Calculated properties

| compound | system | method | remark | SiF(NH2) restoring force (t = 8.08 fs) [eV/Å] | SiF(NH2) restoring force (t = 16.67 fs) [eV/Å] | SiF(NH2) restoring force (t = 29.27 fs) [eV/Å] | SiF(NH2) restoring force (t = 47.19 fs) [eV/Å] | SiF(NH2) restoring force (t = 81.17 fs) [eV/Å] | SiF(NH2) restoring force (t = 119.64 fs) [eV/Å] |
|---|---|---|---|---|---|---|---|---|---|
| rearranged form of amorphous Si3N4 with NH2 and NH, then modified (added HF: 3.4 per nm²) | recoil ejection of SiF(NH2) from the surface, kick along the outward normal to the group SiF(NH2) as a whole, which has 2 Si-N bonds to the surface and whose Si lies 2.02 Å below the highest atom, 1.16 nm² cell at 0 K, one trajectory after a recoil of 14.58 eV | r²SCAN molecular dynamics | a learned potential made the glass | 7.47 | 8.25 | 7.52 | 3.33 | 0.23 | 0.05 |